| Crystal | Space group | Case | Functional | Remark | Result |
|---|---|---|---|---|---|
| reaction Ti(Cp)* + H* → Ti* + CpH* on Si/Ti-terminated Ti5Si3(0001) | - | - | r²SCAN+rVV10//rev-vdW-DF2 | this method puts whole depositions too far uphill; run without spin, with rev-vdW-DF2's change with spin added; the program warned about an electronic state | reaction energy E_rxn, non-interacting separate adsorbates 2.07 eV |
| atomic boron adsorbed as a layer on Ir(100) | - | 1.19 nm² cell | optB88-vdW//rev-vdW-DF2 | the surface itself rearranges | integral formation energy per adsorbate at 15.9 nm⁻², BH₃(g)/H₂(g) references -1.63 eV; integral formation energy per adsorbate at 20.1 nm⁻², BH₃(g)/H₂(g) references -1.52 eV; integral formation energy per adsorbate at 23.5 nm⁻², BH₃(g)/H₂(g) references -1.15 eV |
| Al(C₂H₅)₃ adspecies on the Al termination of NiAl(100) | - | - | r²SCAN+rVV10//rev-vdW-DF2 | the same calculation in rev-vdW-DF2 missed its lab check; some starts fell apart, so it may be short-lived | adsorption energy E_ads (negative = bound) -1.70 eV; E_f [reference phases: Al(s), CH₄(g), H₂(g)] 3.18 eV |
| the aqueous equilibrium [Al(H2O)6]³⁺ + C9H6NO⁻ ⇌ [Al(C9H6NO)(H2O)4]²⁺ + 2 H2O | - | ligand, in any protonation state: 8-hydroxyquinolinate | ωB97M-V/SMD//B3LYP-D4 with 12 explicit outer waters | this method missed its lab check; the method's mean absolute error on like measurements is 2.5 log units | log10 of the complex formation constant at 25 °C 11.4; Δ_rG⦵(25 °C) -65.0 kJ mol⁻¹ |
| alpha-Al2O3 | R-3c | Ca on Al's site next to interstitial Cu, in its lowest form at each charge | DD-r²SCAN | the supercell may bias an open shell's anisotropy; not checked against measurements | lowest principal elastic dipole moment at charge +1 and E_F = E_v (positive sign: defect expands the lattice) 32.9 eV; median eigenvalue of P_ij for q = +1 and E_F = E_v (positive = lattice expansion) 35.0 eV; maximum principal elastic dipole, charge +1, E_F − E_VBM = 0 (positive for expansion) 50.3 eV |
| hydroxylated monoclinic ZrO2(-111), with 4.5 bridging OH per nm² | - | surface O atom (bonded to H and Zr; accepting an H bond from O; 0.3 Å above the adsorbate-free surface's top heavy atom) beside intact adsorbed CO2, coverage 0.75 per nm² | HSE06 ΔSCF on r²SCAN+rVV10 geometries | its lab check passed, but had no case like this; a bond of the surface opens | O 1s BE (vs. E_vac of the adsorbate-free surface, one-point calibration to experiment) 535.49 eV; O 1s core-level shift with respect to the substrate line 0.86 eV |
| α-In₂Se₃-type AlInTe₃ QL, atomic order Te-Al-Te-In-Te (bottom first) | - | the polar form is the one with its fourfold metal below, uniform polarization reversal at fixed lattice, at the transition state | r²SCAN+rVV10 | not checked against measurements | length of the shortest Al–Te bond at the 6-coordinated Al site 2.72 angstrom; distance from 6-coordinate Al to its farthest Te neighbor 3.67 angstrom; length of the shortest In–Te bond at the 4-coordinated In site 2.74 angstrom; distance from 4-coordinate In to its farthest Te neighbor 2.85 angstrom |
| amorphous In-Zn oxide (In:Zn = 1:5) | - | O atom (bonded to 1 In and 3 Zn; 2.62 Å from the defect) (the lower in shift of 2 such) at an O vacancy with one H 2.7 Å away (charge -1; as H on metal; the missing O was bonded to 4 Zn; the metals nearest to the vacant site are Zn at 1.6 Å, Zn at 1.7 Å, Zn at 1.7 Å, Zn at 2.8 Å and Zn at 3.1 Å) | r²SCAN | not checked against measurements; a learned potential made the glass; metals trap two of the electrons, and in HSE06 such forms are almost never as stable as charge +1; without the cell's charged background, about 0.2 eV higher per unit of positive charge; with the core hole its sign may differ | O 1s BE shift (initial state only) vs. mean O BE of the defect-free film -0.30 eV; initial-state O 1s core-level binding energy shift relative to the same atom in the defect-free structure -0.44 eV |
| ferroelectric orthorhombic hafnium oxide | - | La_Hf-N_O, charge +1, at a 3-fold site of O, C1 symmetry | HSE06 at r²SCAN's lattice | - | d(N–O) at the defect 1.372 angstrom |
| rock salt Al0.67Sc0.33N with Zn on 8.33% of the cation sites and Hf on 8.33% of the cation sites | - | stress-free, one quasi-random Al24Sc16Hf4Zn4N48 cell | r²SCAN+rVV10 | - | cell volume divided by the number of cation sites 19.66 Å^3 |
| amorphous In-Ga oxide (In:Ga = 1:5) | - | O atom (of a hydroxyl; neighbours Ga at 1.84 Å (which has 4 O), Ga at 1.89 Å (5 O); H at 1.027 Å; 1.03 Å from the defect) at interstitial H (charge +1; as a hydroxyl; nearest metals Ga at 2.3 Å, Ga at 2.5 Å, In at 2.8 Å, Ga at 2.8 Å and In at 3.3 Å), 1 eV broadening, energy scale calibrated to ZnO's measured peak | r²SCAN with half a core hole | not checked against measurements; a learned potential made the glass; includes a lasting rearrangement of the glass | height of the only peak in the O K-edge absorption cross-section 1.62 Mb |
| zinc-blende SiGe | F-43m | Co on Si's site, an ordered alloy, charge 0, spin 1/2, about C3v symmetry | r²SCAN on HSE06 geometries | may be spin-contaminated | combined contribution of all cobalt atoms to the net spin magnetisation 1.61 electrons; combined contribution of all germanium atoms to the net spin magnetisation -0.43 electrons; combined contribution of all silicon atoms to the net spin magnetisation -0.19 electrons |
| 4H-silicon carbide | - | P_Si-v_Si, on the hexagonal site of Si and the quasi-cubic site of Si, net spin 2 μB at charge +1 and 3 μB at charge 0, in a metastable form at charge +1 | r²SCAN + one-dimensional multiphonon theory with HSE06 coupling | the same atoms are lower as another defect; may be a broken-symmetry spin state; the spin is unsure; such values missed their lab check badly, and real capture can be far faster | direct nonradiative multiphonon hole capture cross section at room temperature, initial charge state 0 7.9e-16 cm² |
| β-Ga2O3 | C2/m | Hf on Ga's site next to Zn on Ga's site, charge 0, on the Ga site with 6 O at 1.94 to 2.07 Å, atom: Zn with 6 O at 1.99 to 2.29 Å, part of the defect | r²SCAN ΔSCF | such values missed their lab check, which had only other elements | Zn 2p XPS chemical shift vs. Zn on the Ga site (q = -1) 0.58 eV; Zn 2p BE shift due to initial-state effects, relative to the Zn-on-Ga defect at q = -1 0.61 eV; Zn 2p XPS shift due to final-state effects (referenced to zinc substituting for gallium in the -1 charge state) -0.03 eV |
| third TS of the aqueous Si(OH)₃-OSi(OH)₃ + H₃PO₄ reaction (Si-O bond-breaking pathway, cluster model of SiO₂) | - | 2 further explicit waters, etchant at 1 mol/L, associative path; at this point: Si-O breaks | B3LYP-D4/C-PCM | - | Si–O distance to the leaving group 2.309 angstrom; unsigned wavenumber of the imaginary mode 117 cm^-1 |
| GaN (P63mc) with Hf on 2.78% of the Ga sites (1.2×10²¹ cm⁻³) | - | periodic array of neutral dopants, at the undoped r2SCAN lattice, no spin-orbit coupling | HSE06 on r²SCAN geometries | this method missed its lab check | Fermi energy measured from the top of the valence band 4.481 eV; increase in the optical gap ΔE_g,opt 1.481 eV; optical effective mass of electrons m*_opt 0.442 m_0; unscreened plasma frequency 1.95 eV |
| a rearranged form of bare β-Si3N4(0001), after replacing 2.7 N per nm² by 3 Br each | - | 1.50 nm² cell | r²SCAN+rVV10 | a rebuilt layer, which a real surface needn't reach | initial-state mean Bader charge of the surface silicon atoms that go on to bond 1 added Br 3.10 e; mean QTAIM (Bader) atomic charge of surface Si in the modified surface, 1 added Br attached 3.10 e; pre-modification average Si–N back-bond distance (bonds that remain unbroken) at surface Si sites that bind 1 added Br 1.772 angstrom; mean bond distance from surface Si carrying 1 added Br to its back-bonded N neighbors, intact bonds, after modification 1.720 angstrom |
| an extra Ru atom in amorphous As2Se3 | - | charge +2, Fermi level at mid-gap, mean over cells' lowest sites | r²SCAN | not checked against measurements; a learned potential made the glass; the guest binds to a flaw of the glass in some cells | E_sol (ref. bulk Ru) 0.66 eV; solution energy referenced to the isolated Ru atom -5.61 eV |
| cubic boron arsenide | F4̄3m | migration of the ruthenium interstitial, path: the lowest for long-range travel, charge 0 | HSE06 | not checked against measurements | lowest principal value of the elastic dipole difference, saddle point minus orientation-averaged ground state (positive = expansive) -2.7 eV; intermediate principal value of the saddle-point elastic dipole tensor relative to the orientation-averaged ground state (positive = expansive) 4.9 eV; largest eigenvalue of ΔP_ij = P_ij(saddle) − ⟨P_ij(ground state)⟩ averaged over orientations (positive for lattice expansion) 12.4 eV |
| gallium nitride (GaN) | - | Al_Ga-Ca_Ga, charge 0, spin 1/2, about C1 symmetry, nucleus: Ga with 4 N at 1.92 to 1.96 Å, 1.96 Å from the atom with the most spin | HSE06 | - | ⁶⁹Ga quadrupolar coupling constant C_Q 21.6 MHz; electric field gradient asymmetry parameter 0.27; spin density integrated over the atom's Voronoi cell -0.008 electrons; s-projected spin magnetization within the atom's PAW sphere -0.006 electrons; N_p↑ − N_p↓ in the atom's PAW sphere -0.012 electrons; d contribution to the site's PAW-sphere spin magnetisation 0.008 electrons |
| a-InGaZnO (In:Ga:Zn = 5:1:6) | - | Zn atom (bonded to 4 O; 3.03 Å from the defect) at an O vacancy holding one H (charge -1; as H on metal; the missing O was bonded to 2 In and 2 Zn; nearest metals Zn at 1.8 Å, In at 1.9 Å, In at 1.9 Å, Zn at 2.5 Å and Zn at 3.1 Å) | r²SCAN | such values missed their lab check; a learned potential made the glass; the structure isn't a minimum in HSE06; metals trap two of the electrons, and in HSE06 such forms are almost never as stable as charge +1 | electric quadrupole interaction constant C_Q(⁶⁷Zn) -20.4 MHz; quadrupolar asymmetry parameter η_Q 0.84 |
| hydrogen-terminated silicon (110) with one Si-H bond per top-layer atom | - | etch step F2(g) → F (on the site's neighbour Si) + F (on the site's own Si), with the surface's Si-Si (the named bond) parted (the first reaction of F2 near the Si-Si chain bond of (*Si)(*SiH)2SiH), 1.25 nm² cell | HSE06-D3(BJ)//r²SCAN+rVV10 | not checked against measurements; a state is metallic, and so sensitive to the k-mesh; a state may be no true minimum; a structure isn't fully relaxed; its electronic state is in doubt | reactant adsorption energy (negative if bound) 0.05 eV |
| underdense amorphous InGaZnO₄ of density 5.24 g/cm³ | - | O atom (bonded to 2 In and 1 Ga; 3.04 Å from the defect) at an O vacancy with one H 3.9 Å away (charge -1; as H on metal; the missing O was bonded to 2 In and 1 Ga; the metals nearest to the vacant site are In at 1.6 Å, In at 2.0 Å, In at 2.9 Å, In at 3.5 Å and Ga at 3.5 Å) | HSE06 on r²SCAN geometries | such values missed their lab check; a learned potential made the glass; metals trap two of the electrons, and in HSE06 such forms are almost never as stable as charge +1 | ¹⁷O C_Q 3.78 MHz |
| outward diffusion of H at the ferromagnetic Co(0001) surface | - | the most weakly bound atom of an adsorbed layer of 14.7 H atoms/nm² (7 per cell), with the others left on the surface, from its most stable site up to 2.15 Å deep to that on the surface, no tunneling | r²SCAN+rVV10 + harmonic transition-state theory on rescaled rev-vdW-DF2 geometries and vibrations | not checked against measurements; the saddle leads to a state with another adatom moved | log₁₀ rate constant (s⁻¹) at 200 °C 9.6; log₁₀ rate constant (s⁻¹) at 300 °C 10.2; log₁₀ rate constant (s⁻¹) at 400 °C 10.6 |
| (325̄1) twin in hcp Zr | - | - | RPBE | the same calculation in r2SCAN missed its lab check; may depend on the cell's size | grain-boundary energy, γ_GB 0.595 J/m² |
| amorphous In-Ga-Zn oxide (In:Ga:Zn = 1:3:2) | - | O atom (bonded to 1 In, 1 Ga and 1 Zn; 3.52 Å from the defect) at an O vacancy holding one H (charge +1; as H on metal; the missing O was bonded to 2 Ga and 1 Zn; nearest metals Ga at 1.8 Å, Ga at 1.9 Å, Zn at 2.2 Å, Ga at 2.9 Å and Zn at 3.4 Å) | HSE06 on r²SCAN geometries | such values missed their lab check; a learned potential made the glass | ¹⁷O C_Q 4.94 MHz |
| CH₃C(C)NCCHN* dissociation to CH₃C(C)NC* and HCN* on Al–Co-terminated CoAl(110) with an adlayer of 14.3 Al atoms nm⁻² | - | 0.91 nm² cell | optB88-vdW//rev-vdW-DF2 | the same calculation in rev-vdW-DF2 missed its lab check on clean surfaces' barriers; an adsorbed state may be short-lived; the barrier may be too high, as the path starts above the reactants' lowest state; the surface itself rearranges; the barrier may be too low, as DFT didn't follow the whole path | reaction barrier measured from the adsorbed reactant 1.85 eV |
| alpha-quartz germanium dioxide | P3₁21 | Mg_Ge center, net spin 0 μB at charge 0 and 1 μB at charge -1, in a metastable form at charge 0 | r²SCAN | it has rearranged away from the named sites | generalized coordinate change ΔQ, charge states 0/-1 10.28 amu^½ Å; ΔR_max between charge states 0 and -1 0.97 angstrom |
| Ga on Si's site near the interface of SiO2 on the polar faces of GaN | - | 1.3 Å into the amorphous SiO2 from interface 2, the N face, (000-1), of GaN against SiO2, at a site bonded to 1 N + 3 O | TASK | one site in one model; involves a charge at which the stack's own anions bond to each other; the same calculation in HSE06 missed its lab check | effective correlation energy U for defect charge q = 0 -1.17 eV |
| gas-phase reaction Hf(NEtMe)(OMe)3 → Hf(OMe)3 + NEtMe | - | - | a collision-limit estimate on ωB97M(2)//PBE0-D3(BJ) | not checked against measurements | log10 of the upper limit to the high-pressure-limit rate constant (s⁻¹) at 200 °C -21.5; log10 of the upper limit to the high-pressure-limit rate constant (s⁻¹) at 300 °C -14.2; log10 of the upper limit to the high-pressure-limit rate constant (s⁻¹) at 400 °C -9.0 |
| NiSi2 | Fm-3m | Be on Ni's site | r²SCAN | - | q_Bader(Be) 1.53 e; local magnetic moment on Be 0 Bohr magnetons; relaxation volume 1.4 Å^3; nearest Be–Si separation 2.33 angstrom |
| reaction AlH3(N(CH3)3)* → AlH3* + N(CH3)3* on Mo(110) precovered with 2.9 (CH3)3CN per nm² | - | 1.75 nm² cell | optB88-vdW//rev-vdW-DF2 | the same calculation in rev-vdW-DF2 missed its lab check on clean surfaces' barriers; it may split as it lands; only an estimate, as no saddle converged | reaction barrier measured from the adsorbed reactant 1.26 eV |